optB88-vdW//rev-vdW-DF2 run on I-precovered Mo(321) (6.3 I per nm²) with adsorbed CH₃OH, in-plane cell area 1.11 nm² (remark: the same calculation in rev-vdW-DF2 missed its lab check on clean surfaces) finished: ΔE_ads (negative for stable adsorption) = -0.78 eV, ΔE_ads relative to the clean surface (positive = weaker adsorption) = 0.27 eV
r2SCAN+rVV10//rev-vdW-DF2 run on adsorbed SiH₄ on the silicon-terminated (111) surface of CoSi₂ already bearing 1.8 PF₃ per square nanometer, in-plane cell area 1.12 nm² (remark: the same calculation in rev-vdW-DF2 missed its lab check on clean surfaces) finished: ΔE_ads (negative for stable adsorption) = -0.24 eV, ΔE_ads relative to the clean surface (positive = weaker adsorption) = -0.03 eV
rev-vdW-DF2 run on HN(CH₃)₂ adsorbed on the Al/Ru-terminated RuAl(110) surface (remark: this method missed its lab check) finished: ΔE_ads (negative for stable adsorption) = -1.28 eV, formation energy relative to CH₄(g), NH₃(g) and H₂(g) = 0.62 eV
rev-vdW-DF2 run on atomic iodine adsorbed on the Si-terminated (110) surface of Mo₃Si with 3.7 preadsorbed PF₃ per nm², in-plane cell area 1.35 nm² (remark: this method missed its lab check on clean surfaces) finished: ΔE_ads (negative for stable adsorption) = -2.39 eV, ΔE_ads relative to the clean surface (positive = weaker adsorption) = 0.17 eV
rev-vdW-DF2 run on N2O adsorbed on Ru(0001) precovered with 1.3 dmbd per nm², 1.59 nm² cell, dmbd: 2,3-dimethylbutadiene (remark: this method missed its lab check on clean surfaces) finished: ΔE_ads (negative for stable adsorption) = -1.37 eV
r2SCAN+rVV10 run on HBr adsorbate on fluorinated hexagonal La₂O₃(0001), σ(F) = 15.0 nm⁻², intact molecule, surface coverage 0.83 nm^-2 (remark: not checked against measurements; one of several forms of this termination; the surface is metastable, as it has a lower form; at best metastable, as a reacted form is lower in r2SCAN+rVV10) finished: binding energy to the surface (negative if bound) = -0.39 eV
r2SCAN+rVV10//rev-vdW-DF2 run on SiH4 adsorbed on Ni-terminated δ-Ni2Si(100) (axes b < a < c) precovered with 2.9 CH2CHCH2 per nm², 1.05 nm² cell (remark: the same calculation in rev-vdW-DF2 missed its lab check on clean surfaces; the layer rearranges into a higher form than its reference, and a lower one may exist) finished: ΔE_ads (negative for stable adsorption) = -1.52 eV, ΔE_ads relative to the clean surface (positive = weaker adsorption) = 0.49 eV
r2SCAN+rVV10 in VASP run on HBr adsorbed on bare tetragonal SrTiO₃(001) with SrO termination, intact molecule, surface coverage 0.83 nm^-2 (remark: not checked against measurements; the real surface's reconstruction is left out; at best metastable, as a reacted form is lower in r2SCAN+rVV10) finished: binding energy to the surface (negative if bound) = -0.43 eV
r2SCAN+rVV10//rev-vdW-DF2 run on Ir(Me-amd)(CO)2 adsorbed on Ir(111) precovered with 5.6 NH per nm², 1.61 nm² cell, Me-amd: N,N'-dimethylacetamidinate (remark: the same calculation in rev-vdW-DF2 missed its lab check on clean surfaces; the layer has a lower arrangement that the search missed; the search may have missed a lower arrangement of the layer) finished: ΔE_ads (negative for stable adsorption) = -3.13 eV
ωB97M-V//r2SCAN+rVV10 run on Si(OEt)4 adsorbed on hydroxylated monoclinic HfO2(001), with 7.6 bridging OH per nm², intact molecule, surface coverage 0.95 nm^-2 (remark: not checked against measurements) finished: binding energy to the surface (negative if bound) = -1.94 eV
ωB97M-V//r2SCAN+rVV10 run on ZrCp(NMe2)3 adsorbed on GaN(0001), with OH on three in four of the top Ga atoms and H2O on the rest, coverage 0.95 per nm², intact (remark: not checked against measurements; the slab has an unscreened polarization field; the surface is metastable, as it has a lower form) finished: binding energy to the surface (negative if bound) = -0.93 eV
RPBE//rev-vdW-DF2 run on adsorbed SiHCl₃ on the silicon-terminated (101̄2) surface of TaSi₂ already bearing 3.9 N(CH₃)₂ per square nanometer, in-plane cell area 1.53 nm² (remark: the same calculation in rev-vdW-DF2 missed its lab check on clean surfaces) finished: ΔE_ads (negative for stable adsorption) = 0.19 eV
RPBE//rev-vdW-DF2 run on Cu(hfac)(cod) adsorbed on Al-terminated θ-CuAl2(001) precovered with 15.9 Al per nm², 1.83 nm² cell, cod: 1,5-cyclooctadiene, hfac: hexafluoroacetylacetonate (remark: the same calculation in rev-vdW-DF2 missed its lab check on clean surfaces; the surface itself rearranges) finished: ΔE_ads (negative for stable adsorption) = -0.86 eV
r2SCAN+rVV10 run on CO₂ adsorbed on the clean Al(111) surface, intact molecule, surface coverage 0.91 nm^-2 (remark: this method missed its lab check; at best metastable, as a reacted form is lower in r2SCAN+rVV10) finished: binding energy to the surface (negative if bound) = -0.59 eV
r2SCAN+rVV10//rev-vdW-DF2 run on adsorbed SiHCl₃ on the silicon-terminated (101̄2) surface of NbSi₂ already bearing 3.9 CH₃O per square nanometer, in-plane cell area 1.53 nm² (remark: the same calculation in rev-vdW-DF2 missed its lab check on clean surfaces; it may split as it lands) finished: ΔE_ads (negative for stable adsorption) = -0.54 eV
r2SCAN+rVV10//rev-vdW-DF2 run on Ni(acac)2 adsorbed on Al/Ni-terminated NiAl(110) precovered with 4.9 C2H5 per nm², 1.64 nm² cell, acac: acetylacetonate (remark: the same calculation in rev-vdW-DF2 missed its lab check on clean surfaces) finished: ΔE_ads (negative for stable adsorption) = -0.81 eV
RPBE-D3//r2SCAN+rVV10 run on SiMe2Cl2 adsorbed on bare monoclinic ZrO2(-111), intact molecule, surface coverage 0.75 nm^-2 (remark: not checked against measurements; at best metastable, as a reacted form is lower in r2SCAN+rVV10) finished: binding energy to the surface (negative if bound) = -0.63 eV
rev-vdW-DF2 run on Cl-precovered Rh(211) (5.6 Cl per nm²) with adsorbed H₂, in-plane cell area 1.07 nm² (remark: this method missed its lab check on clean surfaces) finished: ΔE_ads (negative for stable adsorption) = -0.28 eV
rev-vdW-DF2 run on O2 adsorbed on Al/Cu-terminated η2-CuAl(001) (axes b < c < a) (remark: this method missed its lab check; some starts fell apart, so it may be short-lived) finished: ΔE_ads (negative for stable adsorption) = -3.46 eV, energy of formation from H₂O(g) and H₂(g) = 1.39 eV
r2SCAN+rVV10//rev-vdW-DF2 run on RhCl(CO)2 adsorbed on Si-terminated MnP-type RhSi(011) (axes b < a < c) precovered with 3.8 N(CH3)2 per nm², in-plane cell area 1.58 nm² (remark: the same calculation in rev-vdW-DF2 missed its lab check on clean surfaces) finished: ΔE_ads (negative for stable adsorption) = -3.73 eV
r2SCAN+rVV10//rev-vdW-DF2 run on Si₂H₆ on Co/Si-terminated CoSi(100) with preadsorbed acac (2.6 nm⁻²), 1.56 nm² cell, acac: acetylacetonate (remark: the same calculation in rev-vdW-DF2 missed its lab check on clean surfaces; the surface itself rearranges; the layer rearranges into a higher form than its reference, and a lower one may exist; it may split as it lands; the slab's lower magnetic state isn't used) finished: ΔE_ads (negative for stable adsorption) = -0.70 eV
r2SCAN+rVV10//rev-vdW-DF2 run on CH3 adsorbed on Si-terminated NiSi2(111) precovered with 15.6 Ni per nm², 1.15 nm² cell (remark: the same calculation in rev-vdW-DF2 missed its lab check on clean surfaces) finished: ΔE_ads (negative for stable adsorption) = -1.75 eV, ΔE_ads relative to the clean surface (positive = weaker adsorption) = 0.95 eV
r2SCAN+rVV10//rev-vdW-DF2 run on SiH2Cl2 adsorbed on Ru/Si-terminated CsCl-type RuSi(110) precovered with 3.1 PF3 per nm², 0.97 nm² cell (remark: the same calculation in rev-vdW-DF2 missed its lab check on clean surfaces; it may split as it lands) finished: ΔE_ads (negative for stable adsorption) = -1.41 eV
rev-vdW-DF2 run on F/WSi₂(112) (adatom, Si-terminated tetragonal substrate, preadsorbed Si at 16.9 nm⁻²), in-plane cell area 1.24 nm² (remark: this method missed its lab check on clean surfaces; the surface itself rearranges; the layer rearranges into a lower form than its reference; the layer has a lower arrangement that the search missed) finished: ΔE_ads (negative for stable adsorption) = -5.70 eV
rev-vdW-DF2//r2SCAN+rVV10 run on EtSH adsorbed on β-Si3N4(0001) with 6.0 Cl and 6.0 NH per nm², coverage 0.67 per nm², intact (remark: not checked against measurements) finished: binding energy to the surface (negative if bound) = -0.26 eV
r2SCAN+rVV10 run on Si(OEt)4 adsorbed on Ge(100)-(2×1), with one OH and one H on each dimer, and every OH on the same side of the row, intact molecule, surface coverage 0.78 nm^-2 (remark: not checked against measurements) finished: binding energy to the surface (negative if bound) = -1.04 eV
rev-vdW-DF2//r2SCAN+rVV10 run on RuCp2 adsorbed on fluorinated α-Al2O3(0001), with 5.1 terminal F and 5.1 bridging F per nm², coverage 0.73 per nm², intact (remark: not checked against measurements; a bond of the surface opens) finished: binding energy to the surface (negative if bound) = -0.92 eV
RPBE//rev-vdW-DF2 run on TiF3 adsorbed on Si/Ti-terminated C54-TiSi2(131) (axes a < b < c) (remark: the same calculation in rev-vdW-DF2 missed its lab check) finished: ΔE_ads (negative for stable adsorption) = -3.05 eV, formation energy with Ti(s), HF(g) and H₂(g) as reference states = -6.42 eV
HSE06-D3//r2SCAN+rVV10 run on CF₂ adsorbed on the α-quartz SiO₂(0001) surface bearing 9.7 F atoms per nm², intact molecule, surface coverage 0.70 nm^-2 (remark: not checked against measurements; at best metastable, as a reacted form is lower in r2SCAN+rVV10) finished: binding energy to the surface (negative if bound) = -0.19 eV
r2SCAN+rVV10//rev-vdW-DF2 run on MoO₂Br₂* on CH₃-precovered Si-terminated t-MoSi₂(112) (6.5 CH₃ per nm²), in-plane cell area 1.24 nm² (remark: the same calculation in rev-vdW-DF2 missed its lab check on clean surfaces; the surface itself rearranges; the layer rearranges into a higher form than its reference, and a lower one may exist; it may split as it lands; the layer has a lower arrangement that the search missed; may include a further rebuilding of the surface) finished: ΔE_ads (negative for stable adsorption) = -1.86 eV
r2SCAN+rVV10//rev-vdW-DF2 run on Hdmap adsorbed on Al-terminated Ni2Al3(10-11), Hdmap: 1-dimethylamino-2-propanol (remark: the same calculation in rev-vdW-DF2 missed its lab check) finished: ΔE_ads (negative for stable adsorption) = -1.48 eV, formation energy relative to CH₄(g), H₂O(g), NH₃(g) and H₂(g) = 3.60 eV
HSE06-D3//r2SCAN+rVV10 run on N adatom on OH/H-terminated GaAs(110) (one OH per top Ga, one H per top As), coverage of 0.74 nm⁻² (remark: not checked against measurements; the surface is metastable, as it has a lower form; at best metastable, as a reacted form is lower in r2SCAN+rVV10; a bond of the surface opens) finished: binding energy to the surface (negative if bound) = -3.01 eV, E_ads (vs. ½ N₂) = 1.90 eV